DFT results

With r2SCAN, we obtain for the (101) surface of CoOsSiP7 in Pc (no spin) (remark: may be polar) a surface energy of 1.32 J/m².
With r²SCAN with independent particles and HSE06's gap, where absorption reaches 1 per μm, we obtain for wadsleyite (magnesium orthosilicate) (gap: HSE06, wavelength: 589, thickness: 500) a photon energy at which absorption reaches 1 per μm of 6.82 eV.
Calculations on Cu2WO4 (110) in No. 141 (on: cation) with r²SCAN+U+rVV10 yield an adsorption energy of CO on a metal or metalloid ion of -1.06 eV.
Calculations on Cu2CdGeTe2S2 in No. 5 with r²SCAN+rVV10 yield a density of 5.57 g/cm³, an energy above competing phases of 40 meV/atom and a cohesive energy of 3.42 eV/atom.
With HSE06, we obtain for CsMg4P3 in No. 123 a calculated band gap of 2.02 eV.
With r²SCAN+U, we obtain for CaLaCe2Al3SiO12 in No. 15 (remark: the magnetic order is undecided) a net moment of 0.10 μB per atom.
With r2SCAN, we obtain for a neutral Zn monovacancy in ZnCN2 (zinc cyanamide) in No. 122 (at the Zn-rich extreme) a defect formation energy of 4.83 eV.
With r2SCAN, we obtain for Ti3Os2SnO (100) in No. 227 a work function of 3.45 eV.